Computed values

Q: What does r2SCAN+D4 give for YCl3 (yttrium chloride) (C2/m)?
A: The computed bandgap energy is 5.15 eV.

Q: What does DFT-PBE give for Zr2MoRu intermetallic (Fm-3m)?
A: The computed bandgap energy is 0.00 eV.

Task: estimate the r2SCAN+rVV10 result for KSn2Cl5 (potassium tin chloride) (I4/mcm).
Answer: computed bandgap energy 3.16 eV

Q: What does r2SCAN+rVV10 give for Na2B2Se7 (C2/c)?
A: The computed bandgap energy is 1.81 eV.

Q: What does DFT (r2SCAN) give for B3 K1 Na2 O6 (C2)?
A: The computed bandgap energy is 4.78 eV.

Task: estimate the hybrid DFT (HSE06) result for Br5 Ca1 Cl1 Ga2 (Pnma).
Answer: computed bandgap energy 4.55 eV

Q: What does G0W0 with spin-orbit coupling give for ZnC2N4H2 (Pnnm)?
A: The computed bandgap energy is 6.01 eV.

Q: What does hybrid DFT (HSE06) give for CuSi2AsP2 (Cc)?
A: The computed bandgap energy is 1.00 eV.

Task: estimate the r2SCAN+rVV10 result for CsSb2Br5Cl2 (Fmm2).
Answer: computed bandgap energy 2.43 eV

Q: What does hybrid DFT (HSE06) give for B1 C4 K1 N4 (I41/a)?
A: The computed bandgap energy is 7.85 eV.

Task: estimate the hybrid DFT (HSE06) result for SrThN2 (strontium thorium nitride) (R-3m).
Answer: computed bandgap energy 1.87 eV

Q: What does hybrid DFT (HSE06) give for K2Ga2As2O7 (R-3m)?
A: The computed bandgap energy is 5.52 eV.

Task: estimate the GW (G0W0@HSE06) result for ordered Ga0.5Al0.5Sb (P3m1) (start: HSE06).
Answer: computed bandgap energy 1.12 eV

Task: estimate the hybrid DFT (HSE06) result for NaZnP (P4/nmm).
Answer: computed bandgap energy 1.80 eV

Task: estimate the hybrid DFT (HSE06) result for Ca2MgGaN3 (calcium magnesium gallium nitride) (Cm).
Answer: computed bandgap energy 1.89 eV

Task: estimate the hybrid DFT (HSE06) result for AlVO4 (aluminum vanadium oxide) (Cmm2).
Answer: computed bandgap energy 3.00 eV